{"formula": "(0 1 0)-oriented TiPtSi2 surface", "sg": "Pmn21, No. 31", "case": "16.7 Å film", "xc": "r2SCAN", "work function [eV]": 4.00}
{"formula": "Ga3AlPAs3", "sg": "P3m1, No. 156", "case": "neutral missing gallium atom (VGa) (next to 3 As and 1 P), 32-atom cell", "xc": "M06-SX", "remark": "doubtful: a hybrid seldom loses a moment, so this one has probably kept a false state from its start", "theoretical largest energy gap near the Fermi level [eV]": 1.306, "theoretical energy gap between occupied and unoccupied states [eV]": 0.000, "net spin magnetization integrated over the cell [Bohr magnetons]": 0.000, "largest atomic spin magnetic moment [Bohr magnetons]": 0.000}
{"formula": "Ca2Ir3ZnGa4", "sg": "P-4m2, No. 115", "xc": "HSE06", "density of states N(E) averaged over approximately EF ± 0.4 eV [states/eV per atom]": 0.374}
{"formula": "Ag5Sn", "sg": "R32, No. 155", "case": "silver-site magnesium (MgAg) (next to 10 Ag and 2 Sn), 1 in 20", "xc": "N12", "remark": "doubtful: it includes the strain energy of another functional's geometry", "substitution energy E_sub [eV]": -0.40}
{"formula": "PbTiO3", "sg": "P21/m, No. 11", "xc": "PBEsol", "theoretical band gap Eg [eV]": 2.05}
{"formula": "Hg2Zn2Se3Te", "sg": "R3m, No. 160", "xc": "r²SCAN+D4", "theoretical energy gap between occupied and unoccupied states [eV]": 0.000}
{"formula": "CdHg5O6", "sg": "P-1, No. 2", "xc": "HSE06+D3(BJ)", "remark": "doubtful: it includes the strain energy of another functional's geometry", "E_mix (ref. HgO and CdO, both C2/c) [meV per atom]": 21.08}
{"formula": "ZrSn2S2Se4", "case": "sheet", "xc": "MS2", "remark": "doubtful", "ionization potential (IP) [eV]": 6.27}
{"formula": "Pb4SnSe5", "sg": "Immm, No. 71", "xc": "PBEsol", "bulk modulus B [GPa]": 54}
{"formula": "Zr8C4O3", "sg": "C2/m, No. 12", "case": "neutral missing zirconium atom (VZr) (next to 3 C and 2 O), 30-atom cell", "xc": "LDA", "density of states N(E) averaged over approximately EF ± 0.4 eV [states/eV per atom]": 0.308}
{"formula": "UCu2Si2", "sg": "P4/nmm, No. 129", "case": "neutral antisite copper on the uranium sublattice (CuU), 30-atom cell, from the pure elements", "xc": "MACE-MPA-0 (machine-learned potential)", "E_form [eV]": 2.32}
{"formula": "ZnGaSnSb3", "sg": "Imm2", "case": "neutral Sn-on-Ga antisite, 30-atom cell", "xc": "r²SCAN+SOC", "remark": "doubtful", "density of states N(E) averaged over approximately EF ± 0.4 eV [states/eV per atom]": 0.160}
{"formula": "ScPd7Ge2", "case": "(100) film, about 8 Å thick (on the ordered crystal's own axes), with Ni for the outermost Pd", "xc": "HSE06", "remark": "doubtful: the cells may differ in a second way, such as a distortion that only some of them made, so their differences needn't come from the stated change", "work function [eV]": 4.34}
{"formula": "ScMnAsO", "sg": "P4/nmm", "case": "neutral O vacancy, 32-atom cell", "xc": "HSE06", "density of states N(E) averaged over approximately EF ± 0.4 eV [states/eV per atom]": 0.203, "spin polarisation in the vicinity of the Fermi level [%]": -13.84, "largest atomic spin magnetic moment [Bohr magnetons]": 4.288}
{"formula": "(0 0 1)-oriented ordered Cd0.8Hg0.2O surface", "sg": "I4/m, No. 87", "case": "9.4 Å film", "xc": "HSE06", "remark": "doubtful: it includes the strain energy of another functional's geometry", "surface energy [J m⁻²]": 0.58}
{"formula": "Cs2Rb2Na4SeS3", "sg": "I4mm, No. 107", "xc": "BLYP", "remark": "doubtful: it includes the strain energy of another functional's geometry", "E_form [eV per atom]": -1.29}
{"formula": "Y2Co2Ga", "sg": "C2/c, No. 15", "xc": "MS-B86bl", "density of states N(E) averaged over approximately EF ± 0.4 eV [states/eV per atom]": 0.727, "spin polarisation in the vicinity of the Fermi level [%]": -8.56, "largest atomic spin magnetic moment [Bohr magnetons]": 0.593}
{"formula": "pyrite-type PdSe2", "case": "palladium-site chromium (CrPd), 1 in 8", "xc": "PBEsol", "substitution energy E_sub [eV]": -0.35}
{"formula": "HfZr2N", "sg": "Immm, No. 71", "xc": "PET-OMAD-S (machine-learned potential)", "cell volume per atom [Å^3/atom]": 17.5}
{"formula": "luzonite Cu3AsS4", "case": "arsenic-site silicon (SiAs), 1 in 4", "xc": "r2SCAN", "substitution energy E_sub [eV]": -2.12}
{"formula": "(0001)-oriented Mn3Sn surface", "sg": "P63/mmc, No. 194", "case": "6.4 Å film", "xc": "PBEsol", "surface energy [J m⁻²]": 1.96}
{"formula": "HfZr2AlN", "sg": "Cmcm, No. 63", "xc": "LDA", "E_form [eV per atom]": -1.25}
{"formula": "(10-10)-oriented Rh2Ga2Ge surface", "sg": "P-3m1, No. 164", "case": "10.7 Å film", "xc": "r2SCAN", "work function [eV]": 4.61}
{"formula": "CaLa2RuO6", "sg": "P21/c, No. 14", "case": "calcium-site silver (AgCa), 1 in 4", "xc": "HSE06", "theoretical energy gap between occupied and unoccupied states [eV]": 0.533, "net spin magnetization integrated over the cell [Bohr magnetons]": 9, "largest atomic spin magnetic moment [Bohr magnetons]": 1.876}
{"formula": "Au5Ga2Ge2", "sg": "C2/m, No. 12", "case": "gallium-site cadmium (CdGa), 1 in 6", "xc": "PET-OMat-S (machine-learned potential)", "remark": "doubtful: it relaxed to a cell whose proportions differ from the given one's by over 8%", "substitution energy E_sub [eV]": 0.14}
{"formula": "alpha-Ge3N4", "case": "germanium-site sodium (NaGe) (site 2 of 2), 1 in 12", "xc": "PBEsol", "substitution energy E_sub [eV]": 6.52}
{"formula": "Ba2GaAsP", "sg": "Pmmn, No. 59", "case": "neutral antisite gallium on the arsenic sublattice (GaAs), 30-atom cell, from the pure elements", "xc": "r2SCAN", "E_form [eV]": 2.33}
{"formula": "Au3CuIn", "sg": "P21/c, No. 14", "xc": "PBEsol", "density of states N(E) averaged over approximately EF ± 0.4 eV [states/eV per atom]": 0.279}
{"formula": "Ti3Fe8Al", "sg": "P3m1, No. 156", "case": "neutral missing titanium atom (VTi) (next to 12 Fe and 4 Ti), 36-atom cell, from the pure elements", "xc": "PBEsol", "E_form [eV]": 3.76}
{"formula": "rocksalt NbC", "case": "carbon-site nitrogen (NC), 1 in 27", "xc": "r2SCAN", "density of states N(E) averaged over approximately EF ± 0.4 eV [states/eV per atom]": 0.351}
{"formula": "Mg2HgZnS4", "sg": "R3m, No. 160", "xc": "PET-OMat-S (machine-learned potential)", "stiffness matrix element C44 [GPa]": 17.83, "ν (Hill average)": 0.337}
{"formula": "Ti4Ir7Ge6", "sg": "Im-3m", "case": "neutral Ge-on-Ti antisite, 34-atom cell", "xc": "PBEsol", "remark": "doubtful: the average over energy may be far from the value at the Fermi level itself, and can even change the other way", "density of states N(E) averaged over approximately EF ± 0.4 eV [states/eV per atom]": 0.556}